According to r²SCAN, ordered Hf₀.₂₅Ti₀.₂₅Zr₀.₅S₂ (C2/m) has an average nearest-neighbor distance at the 6-coordinate Zr site of 2.564 Å. At the rVV10 level, ZrPdS₄ (P2/m) shows an average nearest-neighbor distance at the 6-coordinate Zr site of 2.583 Å. At the PBE+D3(BJ) level, ZrSSe (P2/m) shows an average nearest-neighbor distance at the 6-coordinate Zr site of 2.622 Å. At the r²SCAN level, ZrHf2SiO8 (Pm) shows an average nearest-neighbor distance at the 6-coordinate Zr site of 2.090 Å. At the r²SCAN level, Hf₂ZrGeO₈ (P2) shows an average nearest-neighbor distance at the 6-coordinate Zr site of 2.092 Å.